Simulation summary

Compound, Space group, Case, Method, Remark, Result
TlGa4AlSb6, P3m1, -, DFT (LDA), -, lowest optical phonon frequency at Γ (imaginary shown as negative) 21.92 cm^-1
LiTaRuPb, F-43m, -, DFT-r2SCAN, -, mean atomic volume 16 Å3/atom
LiICl2, P63/mmc, -, PET-OMat-S (machine-learned potential), -, mean atomic volume 28 Å3/atom
Mg3Sc2Ru, P4/mmm, -, DFT-PBEsol, without LO-TO splitting, maximum zone-center phonon frequency (no LO-TO splitting) 292 cm^-1
Ta2NbSi2, P4/mbm, -, r²SCAN+SOC, -, ΔHf -0.6 eV atom⁻¹
ZrTi5O6, P-62m, -, DFT-r2SCAN, -, density ρ 5.558 g/cm3; ⟨dNN⟩ 2.060 Å; a-axis lattice constant 5.028 Å; cell parameter along the c axis 5.820 Å; average nearest-neighbor distance around Ti (CN = 3) 2.085 Å; average nearest-neighbor distance around Zr (CN = 3) 2.084 Å
NbW3Al4, Pm, -, DFT-HSE06, -, lowest optical phonon frequency at Γ (imaginary shown as negative) 85.76 cm^-1
VWRhPt, Pmmm, -, DFT (LDA), -, lowest optical phonon frequency at Γ (imaginary shown as negative) 117.9 cm^-1
orthorhombic PdGe, -, -, DFT-HSE06, -, density of states within about 0.4 eV of the Fermi energy 0.260 states/eV per atom; highest Γ-point phonon frequency of the simulation cell 240.8 cm^-1
BaMnWO6, P312, "+2% uniaxial strain along [11-20], other dimensions held", DFT-HSE06, without LO-TO splitting, maximum zone-center phonon frequency (no LO-TO splitting) 810 cm^-1
γ-TaNO, -, -, DFT-HSE06, doubtful: it includes the strain energy of another functional's geometry, E − E(P21/c) 29.07 meV atom⁻¹
ordered Ta0.5Nb0.5BiO5, Amm2, -, r²SCAN+D3(BJ), -, ΔHf -1.7 eV atom⁻¹
Rh3Pt3Au2Zn4, I4/mmm, -0.8% uniaxial strain along [001], DFT-r2SCAN, without LO-TO splitting, maximum zone-center phonon frequency (no LO-TO splitting) 240 cm^-1
AgF, P6_3/mmc, "+2.4% biaxial strain in the (0001) plane, other dimensions held", LAK, -, E_strained − E_unstrained 5.429 meV atom⁻¹; ⟨σ∥⟩ (tension positive) 2.932 GPa
Sc2HfNbO, P4/mmm, -, DFT-r2SCAN, -, ΔHf -1.2 eV atom⁻¹
ordered Cd0.5Hg0.5S, P3m1, -, DFT-r2SCAN, without LO-TO splitting, maximum zone-center phonon frequency (no LO-TO splitting) 290 cm^-1